Calculated properties

compound, case, method, remark, result
amorphous Y2O3 network, "reaction Y-O + HF → Y-F + H-O of one molecule with one Y-O bond, at one 2.25 Å bond picked as typical, with the attacked Y bonded to 6 O, and the leaving O to 4 Y at angles of 97°, 100° and 149° to the bond, before the molecule comes", r2SCAN+rVV10, a learned potential made the glass, Bader charge on Y at the site of attack 2.19 e; partial charge (Bader) on the leaving O -1.46 e
amorphous Y2Si2O7, "reaction Y-O + HF → Y-F + H-O of one molecule with one Y-O bond, at one 2.44 Å bond picked as typical, with the attacked Y bonded to 7 O, and the leaving O to 1 Si and 2 Y at angles of 102° and 136° to the bond, in the product", r2SCAN+rVV10, a learned potential made the glass; other bonds change too; the molecule falls apart with no barrier, Bader charge on Y at the site of attack 2.30 e; partial charge (Bader) on the leaving O -1.45 e; AIM charge on the fluorine atom from the reactant molecule -0.82 e; partial charge (Bader) on the transferred H 0.64 e